An O atom (bonded to 1 In, 1 Ga and 1 Zn; 3.94 Å from the defect) at interstitial H (charge -1; as a hydroxyl; nearest metals Zn at 2.3 Å, Zn at 2.4 Å, Ga at 2.5 Å, In at 2.7 Å and In at 3.0 Å) in amorphous In-Ga-Zn oxide (In:Ga:Zn = 1:2:1) was studied in LAK on r2SCAN geometries (remark: such values missed their lab check; a learned potential made the glass; metals trap two of the electrons, and in HSE06 such forms are almost never as stable as charge +1), where its quadrupole coupling C_Q of ¹⁷O equals 3.92 MHz. HF adsorbed on fluorinated MgO(111), with 13.1 bridging F per nm² (coverage 1.09 per nm², intact) was studied in r2SCAN+rVV10, where its shortest hydrogen bond (F-H···F, from the adsorbate's H to the acceptor) equals 1.82 Å and its largest change in F-H bond length on adsorption equals 0.006 Å. Within r2SCAN+rVV10, one Zr atom on free-standing pristine hexagonal bilayer SiO2 (remark: not checked against measurements; a trap on the path costs more to leave; assumes that the spin changes freely) is found to have a barrier to pass through the sheet from where it lands of 0.98 eV. Within CCSD(T)//ωB97X-D3(BJ), F atom loss from gaseous InOF to form InO (remark: not checked against measurements) is found to have a bond dissociation energy at 0 K of 4.12 eV. Within optB88-vdW//r2SCAN+rVV10, RuO4 adsorbed on a full inhibitor layer of methanesulfonic acid (bound by MeSO3H + NH2* → CH3SO3* + NH3; 3.4 per nm²) on NH₂/NH-terminated amorphous Si₃N₄ (4.3 NH₂/nm², 4.3 NH/nm²) (1.16 nm² cell) (remark: not checked against measurements; one patch of a glass that a learned potential made; the slab has a lower form) is found to have a molecular adsorption energy (negative if bound) of -0.62 eV. Within r2SCAN, wz-Al₀.₆₇Sc₀.₃₃N:Mg,Hf with 2.08% Mg and 2.08% Hf as percentages of all cation sites (stress-free, one quasi-random Al30Sc16HfMgN48 cell) is found to have a longitudinal sound speed along c at open circuit of 8.49 km/s. Within TASK on r2SCAN+rVV10 geometries, a shorted capacitor of wurtzite Al0.67Sc0.33N (0001) on Ti-ended TiN(111) and under Ru(0001) (8 cation planes thick, ordered alloy with zigzag chains of the rarer cation, rock-salt TiN and hcp Ru strained to fit the film, abrupt single-domain model, at the bottom electrode) (remark: the same calculation in r2SCAN+rVV10 missed its lab check; the bottom electrode is strained by up to 5.6%; includes any change in the interface's bonding) is found to have a change in the electron barrier on polarization switching (pointing away from the electrode minus toward it) of -1.16 eV. One NH3 molecule in SiO₂ (amorphous) (at one cell's bottleneck, in a ring of 12 Si and 12 O atoms, centred 2.2 Å from the nearest atom of the undisturbed glass, closest contact H to O 2.10 Å) was studied in transition-state theory on r2SCAN+rVV10 (remark: not checked against measurements; a learned potential made the glass; may hold only below about 10^3 Pa; a lower path may be missing; uncertain by an order of magnitude or more; a real film may be far more permeable), where its log10 of the permeability in mol/(m s Pa) (that cell's, dilute gas, 25 °C) equals -24.0.